DFT results

ordered W0.75Mo0.25Ta2 (Immm), at 16 GPa
functional: DFT (r2SCAN)
remark: without LO-TO splitting
ω_max(Γ): 239 cm-1

ordered K0.5Rb0.5MgAs (P4mm)
functional: DFT-PBEsol
remark: without LO-TO splitting
ω_max(Γ): 292 cm-1

GeCu2O4 (C2/c), -1.2% uniaxial strain along [100]
functional: MACE-MPA-0+D3(BJ) (machine-learned potential)
remark: without LO-TO splitting
ω_max(Γ): 668 cm-1

ordered PbZr0.5Ti0.5O3 (Cm), -1.5% biaxial strain in the (010) plane
functional: DFT (r2SCAN)
remark: without LO-TO splitting
ω_max(Γ): 756 cm-1

CaReF6 (calcium rhenium fluoride) (R-3), -1% biaxial strain in the (11-20) plane
functional: hybrid DFT (HSE06)
remark: without LO-TO splitting
ω_max(Γ): 672 cm-1

chalcopyrite MgSiAs2 (I-42d), at 1 GPa
functional: r2SCAN+D3(BJ)-ATM
remark: without LO-TO splitting
ω_max(Γ): 404 cm-1

CsNaLiP (cesium sodium lithium phosphide) (R3m)
functional: PET-OMAD-S+D3(BJ) (machine-learned potential)
remark: without LO-TO splitting
ω_max(Γ): 357 cm-1

La2NiP2 (lanthanum nickel phosphide) (I4/mmm)
functional: hybrid DFT (HSE06)
remark: without LO-TO splitting
ω_max(Γ): 394 cm-1